First-principles data

CdGa2SnO6 in C2/c, Sb substituting for Sn, 1 in 4 | DFT (r2SCAN) (remark: doubtful) | energy of substitution 1.74 eV
Ca₅In₂ in C2/c, Hg_In defect, 1 in 8 | vdW-DF3-opt1 (remark: doubtful: it includes the strain energy of another functional's geometry) | energy of substitution 0.09 eV
In5AlAs3Sb3 in Pm, Cd substituting for In (site 4 of 5), 1 in 10 | N12 | energy of substitution 0.59 eV
chalcostibite CuSbS₂, Si_S defect (3-fold site), 1 in 16 | r²SCAN+SOC (remark: doubtful) | energy of substitution 2.47 eV
Ag3Al in C2/m, Pb substituting for Al, 1 in 8 | hybrid DFT (HSE06) (remark: doubtful: it includes the strain energy of another functional's geometry) | energy of substitution 0.75 eV
LiCaSb in Pnma, Mg_Li defect, 1 in 8 | SevenNet-l3i5 (machine-learned potential) | energy of substitution 0.53 eV
NaPd₃Ge₂ in Imma, Ag_Pd defect (site 2 of 2), 1 in 18 | DFT (PBEsol) | energy of substitution 1.08 eV
hexagonal TiB₂, P_B defect, 1 in 16 | DFT (PBEsol) | energy of substitution 2.46 eV